When gaseous SiH2(NSi2H6) (name: (disilylamido)dihydridosilicon) is calculated with ωB97M-V without VV10//ωB97X-D3(BJ), the permanent dipole moment (PDM) is 0.27 D.